Simulation summary

When CH2NCH2 adsorbate on the silicon-terminated (112) face of tetragonal-phase WSi2 is calculated with rev-vdW-DF2 (remark: this method missed its lab check), the formation energy referenced to gas-phase CH4, NH3 and H2 is 1.42 eV.
We ran HISS on interstitial oxygen in amorphous indium gallium zinc oxide (In:Ga:Zn = 5:1:6) (site forming a peroxide in charge state 0, one O bonded to Ga (1.88 Å) and Zn (1.98 Å), the other to two Zn (1.98 and 2.01 Å), Fermi level at the CBM, relative to ½O2) (remark: a learned potential made the glass; not checked against measurements, and a related check on crystals missed; one site in one model) and found that its charged-state formation energy (q = 0) is 0.48 eV.
We ran HSE06 (relaxed in HSE06) on fluorine substituting for oxygen in amorphous indium zinc oxide with In:Zn = 5:1 (O site with Zn–O = 1.93 Å and In–O = 2.10, 2.14 Å before defect formation, E_F = E_CBM, chemical potentials from ½F2 and ½O2) (remark: a learned potential made the glass; not checked against measurements; one site in one model) and found that its charged-state formation energy (q = +1) is -2.05 eV.
We ran DD-PBE0 on the O-site N dopant in amorphous InGaZnO (In/Ga/Zn = 1/3/2) (site-averaged, E_F at the CBM, relative to ½N2 and ½O2) (remark: a learned potential made the glass; not checked against measurements, and a related check on crystals missed) and found that its charged-state formation energy (q = +1) is 6.45 eV and its charged-state formation energy (q = -1) is 3.11 eV.
When O_i in a melt-quenched a-InGaZnO4 model, dT/dt = -3 K/ps during the quench (at a site where it rests at charge 0 as a peroxide ion, with O bonded to Ga at 2.04 Å, Zn at 2.13 Å, In at 2.27 Å, and O bonded to In at 2.16 Å, In at 2.20 Å, Fermi level at the conduction band minimum, against ½O2) is calculated with HSE06 (relaxed in HSE06) (remark: a learned potential made the glass; not checked against measurements, and a related check on crystals missed; one site in one model; includes a lasting rearrangement of the glass), the charged-state formation energy (q = 0) is 0.61 eV.
We ran r2SCAN meta-GGA on interstitial H near the a-HfO2/a-In2O3 interface (within amorphous HfO2, 0.9 Å off interface 2, attached to 1 O in charge state q = +1, to 2 In in charge state q = -1, electron chemical potential at the VBM of a-In2O3, H2 molecules as reference) (remark: one site in one model; not converged with the cell's size; not checked against measurements) and found that its ΔH_f (q = +1) is -2.71 eV.
We ran RPBE on r2SCAN geometries on Ta vacancy in amorphous TaN (mean value over the sites sampled) (remark: not checked against measurements; a learned potential made the glass; sites were chosen for an easy hop of the host's atom) and found that its E_vac^f (reference: elemental bulk Ta) is 1.53 eV.
When interstitial F in amorphous In-Zn oxide (In:Zn = 1:2) (mean over sites, Fermi level at the conduction band minimum, against ½F2) is calculated with DD-PBE0 (remark: a learned potential made the glass; not checked against measurements), the charged-state formation energy (q = -1) is -3.21 eV.
When N on O's site in amorphous In-Ga-Zn oxide (In:Ga:Zn = 2:3:1) (at an O site originally bonded to Ga at 1.84 Å, Ga at 1.87 Å, In at 2.07 Å, Fermi level at the conduction band minimum, against ½N2 and ½O2) is calculated with HISS (remark: a learned potential made the glass; not checked against measurements, and a related check on crystals missed; a single hole may be bound too weakly; one site in one model), the charged-state formation energy (q = 0) is 4.63 eV.
We ran r2SCAN+rVV10//rev-vdW-DF2 on Rh(211) with adsorbed CHC(C)O (remark: the same calculation in rev-vdW-DF2 missed its lab check; the slab's lower magnetic state isn't used) and found that its formation energy referenced to gas-phase CH4, H2O and H2 is 3.77 eV.
When the cyclo[CH2CH2CHCHCH] surface species on tungsten (110) is calculated with r2SCAN+rVV10//rev-vdW-DF2 (remark: the same calculation in rev-vdW-DF2 missed its lab check), the formation energy (reference species: CH4(g), H2(g)) is 3.60 eV.
When ZnF adsorbed on Ir(111) is calculated with optB88-vdW//rev-vdW-DF2 (remark: the same calculation in rev-vdW-DF2 missed its lab check), the E_form (ref. Zn(s), HF(g), H2(g)) is -1.19 eV.
When Sc(C2H5)Cp2 adsorbed on Al/Sc-terminated Al3Sc(111) is calculated with optB88-vdW//rev-vdW-DF2 (remark: the same calculation in rev-vdW-DF2 missed its lab check; some starts fell apart, so it may be short-lived), the E_form (ref. Sc(s), CH4(g), H2(g)) is 9.21 eV.
We ran HSE06 hybrid DFT on nitrogen substituting for oxygen in amorphous In2O3 (O site whose first shell was In at 2.12, 2.13, 2.26 and 2.36 Å, electron chemical potential at the CBM, atomic chemical potentials set by ½N2 and ½O2) (remark: a learned potential made the glass; not checked against measurements, and a related check on crystals missed; a single hole may be bound too weakly; one site in one model) and found that its charged-state formation energy (q = 0) is 4.88 eV.
We ran HSE06 hybrid DFT on (O2)_i in amorphous In–Ga–Zn–O (In:Ga:Zn = 10:1:1) (for E_F at the CB minimum and a reservoir of O2 gas, at the edge of a void where it settles at charge 0 as triplet O2 with a 2.64 Å O–In bond, the remaining O having zero metal coordination) (remark: a learned potential made the glass; not checked against measurements, and a related check on crystals missed; without dispersion; one site in one model; includes a lasting rearrangement of the glass) and found that its charged-state formation energy (q = -2) is 0.39 eV.
When Ru(10-15) with adsorbed CHCHC(C)O is calculated with rev-vdW-DF2 (remark: this method missed its lab check), the formation energy referenced to gas-phase CH4, H2O and H2 is 3.52 eV.
When the Cu vacancy on fcc Cu(210) (ideal cut) is calculated with DFT (PBEsol) (remark: not checked against measurements; this ideal face wouldn't be stable in equilibrium), the ΔE_f (bulk reference) is 0.06 eV.
We ran RPBE//rev-vdW-DF2 on SiCH3 adspecies on the Si termination of NbSi2(10-12) (remark: the same calculation in rev-vdW-DF2 missed its lab check) and found that its formation energy referenced to gas-phase CH4, SiH4 and H2 is -0.13 eV.
When interstitial H near the Al2O3/Al0.25Ga0.75N(0001) interface (2.4 Å into the amorphous Al2O3 from interface 1, the Ga face, (0001), of Al0.25Ga0.75N against Al2O3, bonded to 1 O at charge +1, bonded to 3 Al at charge -1, Fermi level at the VBM of Al0.25Ga0.75N, against H2 molecules) is calculated with HISS (remark: one site in one model; its depth differs with its charge; not checked against measurements), the ΔH_f (q = +1) is -2.83 eV.
We ran optB88-vdW//rev-vdW-DF2 on Mo(321) with adsorbed NBN (remark: the same calculation in rev-vdW-DF2 missed its lab check) and found that its formation energy referenced to gas-phase NH3, BH3 and H2 is -3.56 eV.
When Mo(NH2)* on the Mo/N-terminated β-Mo2N(001) surface is calculated with r2SCAN+rVV10//rev-vdW-DF2 (remark: the same calculation in rev-vdW-DF2 missed its lab check), the E_form (ref. Mo(s), NH3(g), H2(g)) is 0.50 eV.
We ran HISS on one added water molecule (whole or as two hydroxyls) in amorphous Ga-Zn oxide (Ga:Zn = 2:1) (at a site beside a void where it rests at charge 0 as two hydroxyls, with O bonded to Ga at 1.88 Å, Ga at 1.95 Å, and O bonded to Ga at 1.83 Å, Fermi level at the conduction band minimum, against water vapour) (remark: a learned potential made the glass; not checked against measurements, and a related check on crystals missed; without dispersion; one site in one model; includes a lasting rearrangement of the glass) and found that its charged-state formation energy (q = 0) is -0.84 eV.
When Al(CH3CH(CH2)CH3)Cp adsorbed on Al-terminated θ-CuAl2(001) is calculated with r2SCAN+rVV10//rev-vdW-DF2 (remark: the same calculation in rev-vdW-DF2 missed its lab check; a bond is so stretched that an adsorbate may be little more than its pieces), the E_form (ref. Al(s), CH4(g), H2(g)) is 8.44 eV.
When N2 as a molecular interstitial in an amorphous oxide with cation composition In:Zn = 1:5 (at a site beside a void where it rests at charge 0 as an N2 molecule, with N bonded to Zn at 2.26 Å, and N bonded to Zn at 2.44 Å, Fermi level at the conduction band minimum, against N2 gas) is calculated with HSE06 hybrid DFT (remark: a learned potential made the glass; not checked against measurements; without dispersion; one site in one model; includes a lasting rearrangement of the glass), the charged-state formation energy (q = 0) is 1.70 eV.